RbKMgGeO4 [I-4] / HSE06 (remark: doubtful: it includes the strain energy of another functional's geometry) / mixing energy relative to K₂MgGeO₄ and Rb₂MgGeO₄ in the I4̄ structure: 9.940 meV atom⁻¹